MoPt$_{2}$Ni$_{2}$ [C2/m]
functional: r²SCAN
⟨d$_{NN}$⟩ (Mo site, 12-fold coordination): 2.655 angstrom

MoAl$_{7}$ [P2/m]
functional: r²SCAN
⟨d$_{NN}$⟩ (Mo site, 12-fold coordination): 2.785 angstrom

MoRh [P2/m]
functional: r²SCAN
⟨d$_{NN}$⟩ (Mo site, 12-fold coordination): 2.735 angstrom